Q: What does r2SCAN+rVV10 give for Tl2GeO3 in Cmc21?
A: The energy above hull (E_hull) is 5 meV/atom, the E_coh is 4.23 eV atom⁻¹, the ρ is 8.24 g/cm³ and the formation energy with SOC is -1.297 eV atom⁻¹.

Q: What does r2SCAN+rVV10 give for SnMgSb2 in I-42d?
A: The avg. Bader vol. (Mg) is 8.2 Å3, the avg. Bader vol. (Sn) is 30.4 Å3 and the avg. Bader vol. (Sb) is 49.3 Å3.

Q: What does r²SCAN give for Al2Zr5Sc in Pbam?
A: The incompressibility is 95 GPa.

Q: What does r2SCAN+rVV10 give for AuYCsTe3 in Cmcm?
A: The lightness (L*) is 52, the CIELAB a* is -2, the colour coordinate b* is -13 and the metric chroma C*ab is 13.

Task: estimate the r²SCAN result for Ta4Nb5 in I4/mmm.
Answer: incompressibility 188 GPa

Q: What does r2SCAN shifted to the HSE06 gap give for 2H-TaLiS2 in P6_3/mmc?
A: The ordinary index no at 589 nm (E ⊥ c) is 4.67 and the real part of the refractive index for E ∥ c at 589 nm is 2.98.

Task: estimate the r2SCAN with spin–orbit coupling result for Mn5V4Hf in P4/mmm.
Answer: MCA constant 5.62 MJ/m³, magnetic anisotropy ΔE 0.56 meV per magnetic atom, anisotropy field Ba 47 T, dimensionless magnetic hardness (κ) 8.76, upper limit of the energy product 18 kJ/m³ and spin contribution to the magnetization 0.30 T

Q: What does r²SCAN give for NiPt5Ga2 in Pbam?
A: The D(EF) with spin-orbit interaction is 0.46 per eV per atom.

Q: What does r2SCAN shifted to the HSE06 gap give for BeCd3O4 in Pmn2_1?
A: The long-wavelength refractive index is 2.08, the high-frequency relative permittivity is 4.34, the refractive index at 589 nm is 2.38, the optical birefringence (λ → ∞) is 0.002, the birefringence Δn at 589 nm is 0.135 and the photon energy hν at the 1 per micron onset of direct absorption is 1.88 eV.

Task: estimate the r²SCAN result for Zr3Bi2Te in Cmcm.
Answer: bare Drude plasma energy 1.91 eV, unscreened plasma energy (minimum over polarisation directions) 1.46 eV, lowest plasmon excitation energy 17.05 eV, αs (opaque sample) 48 %, luminous transmittance T_lum for a 10 nm thin film 23 % and hyperbolic spectral bandwidth Δ(ħω) 0.00 eV

Task: estimate the r²SCAN result for CaSc4Pt5 in P4/mmm.
Answer: ρλ figure of merit along the worst transport axis 19.8 ×10⁻¹⁶ Ω m²

Q: What does r²SCAN give for NpCdRb2O6 in Fm-3m?
A: The spontaneous magnetization is 0.074 T and the degree of spin polarisation at the Fermi energy is -67 %.